rev-vdW-DF2 predicts that SiCl2I2 on Si-terminated HfSi(210) (b < c < a setting) (remark: a pose with a barely broken bond is lower; some starts fell apart, so it may be short-lived) has a shortest Cl-Hf distance (adsorbate Cl, surface Hf) of 2.74 Å, a shortest adsorbate-surface Si-Si bond length of 2.62 Å, a shortest I-Hf distance (adsorbate I, surface Hf) of 2.83 Å, a length of the longest Cl-Si bond within the adsorbed species of 2.23 Å and a length of the longest Si-I bond within the adsorbed species of 2.90 Å.